Simulation summary

We ran LAK on r2SCAN geometries on an H atom (neighbours Ga at 1.54 Å (which has 3 O); nearest O at 2.39 and 2.78 Å) at an O vacancy holding one H (charge -1; as H on metal; the missing O was bonded to 1 In and 2 Ga; nearest metals Ga at 1.5 Å, Zn at 1.6 Å, Zn at 2.3 Å, Ga at 2.5 Å and Ga at 3.0 Å) in amorphous InGaZnO4 (remark: such values missed their lab check, which had only other elements; a learned potential made the glass; metals trap two of the electrons, and in HSE06 such forms are almost never as stable as charge +1) and found that its ²H quadrupolar coupling constant (C_Q) is 0.081 MHz and its η (EFG) is 0.09.